Calculated properties

* Ag47S24Tl (101) surface (Pm, monoclinic): r²SCAN surface energy 0.26 J/m2
* Ac2MgZrTe6 (P21/c), (10-1) surface: r2SCAN+rVV10 (remark: may be polar) surface energy 0.67 J/m2
* SiB6CP6 (R3m), (01-18) surface: r2SCAN+rVV10 (remark: may be polar) surface energy 2.63 J/m2
* Rh7Sn (110) surface (Fm-3m, cubic): r²SCAN surface energy 2.20 J/m2
* BaBr4Ca7N4 (0001) surface (R3m, rhombohedral): r²SCAN (remark: may be polar) surface energy 0.56 J/m2
* PdSe (P42/m), (120) surface: r²SCAN surface energy 0.74 J/m2
* Mg32TeSe25S6 (P-6m2), (20-21) surface: r²SCAN surface energy 0.63 J/m2
* Be8Ge8NP15 (110) surface (P1, triclinic): r²SCAN (remark: may be polar) surface energy 1.16 J/m2
* InMgS4Y (110) surface (P4122, tetragonal): r2SCAN+rVV10 surface energy 0.67 J/m2
* HfTaTe (001) surface (P4/nmm, tetragonal): r2SCAN+rVV10 surface energy 0.24 J/m2
* SrZr2ON2 (P-3m1), (01-11) surface: r²SCAN surface energy 1.16 J/m2
* F5K2OSb (201) surface (P4nc, tetragonal): r2SCAN+rVV10 surface energy 0.22 J/m2
* Ba4CuMnRh4 (001) surface (P2/m, monoclinic): r²SCAN surface energy 0.21 J/m2
* MgNiTb4 (110) surface (F-43m, cubic), without spin polarization: r²SCAN surface energy 1.14 J/m2
* Bi3Mg3Zr2 (11-20) surface (P63/mcm, hexagonal): r2SCAN+rVV10 surface energy 0.50 J/m2
* As32Si8Sn7TiZn16 (100) surface (P-4, tetragonal): r²SCAN surface energy 0.87 J/m2
* Ni7Si (100) surface (Fm-3m, cubic): r²SCAN surface energy 2.50 J/m2
* Dy31SbO48 (R3), (02-21) surface: r²SCAN surface energy 1.05 J/m2
* GaO4Zn3 (101) surface (I-42m, tetragonal): r²SCAN surface energy 0.60 J/m2
* Ba4P2S (001) surface (I-42d, tetragonal): r²SCAN surface energy 0.61 J/m2
* Cs2MgHg2S4 (Ibam), (011) surface: r2SCAN+rVV10 surface energy 0.34 J/m2
* Y2AuAl (Fm-3m), (111) surface: r²SCAN surface energy 1.08 J/m2
* Cd3TeSe2 (P3m1), (11-20) surface: r2SCAN+rVV10 surface energy 0.41 J/m2
* MgCr2O4 (Fd-3m), (331) surface: r²SCAN surface energy 2.25 J/m2
* LiMnPd14S16 (001) surface (Cm, monoclinic): r²SCAN surface energy 0.83 J/m2
* ZnSnN2 (P-4m2), (001) surface: r²SCAN surface energy 1.78 J/m2
* Cd3HgInLiSe4Te2 (001) surface (P-421m, tetragonal): r²SCAN surface energy 0.25 J/m2
* Be4N2O (11-26) surface (R3m, rhombohedral): r2SCAN+rVV10 surface energy 2.28 J/m2
* Bi3HfO36Ta11Ti (010) surface (P1, triclinic): r²SCAN surface energy 0.94 J/m2
* GaInN2 (11-20) surface (R3m, rhombohedral): r²SCAN surface energy 1.46 J/m2
* Al11AuTi4 (112) surface (I4/mmm, tetragonal): r²SCAN surface energy 1.68 J/m2
* BCo (121) surface (Cmcm, orthorhombic): r²SCAN surface energy 2.45 J/m2